DFT results

With r²SCAN with a full core hole, we obtain for an O atom (neighbours In at 2.05 Å (which has 6 O), In at 2.10 Å (5 O), In at 2.10 Å (5 O); 2.07 Å from the defect) at an O vacancy (charge +2; the missing O was bonded to 3 In; nearest metals In at 1.8 Å, In at 2.4 Å, In at 2.5 Å, In at 3.2 Å and In at 3.3 Å) in a-InGaZnO (In:Ga:Zn = 10:1:1) (1 eV line broadening, absolute energy scale set by the measured peak of ZnO) (remark: such values missed their lab check; a learned potential made the glass) a peak energy of the O K-edge absorption (5th of 6 peaks) of 542.5 eV and a peak energy of the O K-edge absorption (6th of 6 peaks) of 545.9 eV. Calculations on an O atom (neighbours Ga at 1.94 Å (which has 3 O), Zn at 2.01 Å (4 O), Ga at 2.03 Å (4 O), Ga at 2.05 Å (5 O); 2.3 Å from the defect) at an O vacancy (charge 0; the missing O was bonded to 3 Ga; nearest metals Ga at 1.5 Å, Ga at 1.6 Å, Ga at 2.1 Å, Ga at 3.6 Å and Ga at 3.7 Å) in non-crystalline Ga-Zn oxide of metal composition Ga:Zn = 5:1 (1 eV line broadening, absolute energy scale set by the measured peak of ZnO) with r²SCAN with a full core hole (remark: such values missed their lab check; a learned potential made the glass) yield a peak energy of the O K-edge absorption (5th of 5 peaks) of 545.5 eV. Calculations on an O atom (neighbours Ga at 1.87 Å (which has 4 O), In at 2.20 Å (6 O), Zn at 2.22 Å (5 O), In at 2.24 Å (6 O)) in a-InGaZnO (In:Ga:Zn = 2:3:1) (melt-quench model no. 7, without defects, 1 eV smearing, energy calibration from the experimental ZnO peak position) with r²SCAN with a full core hole (remark: such values missed their lab check; a learned potential made the glass) yield a peak energy of the O K-edge absorption (5th of 5 peaks) of 545.4 eV. Calculations on an O atom (neighbours Zn at 1.94 Å (which has 4 O), Zn at 1.97 Å (5 O), In at 2.04 Å (6 O)) in a-InGaZnO (In:Ga:Zn = 2:2:1) (melt-quench model no. 8, without defects, 1 eV smearing, energy calibration from the experimental ZnO peak position) with r²SCAN with half a core hole (remark: such values missed their lab check; a learned potential made the glass) yield a peak energy of the O K-edge absorption (5th of 5 peaks) of 546.0 eV.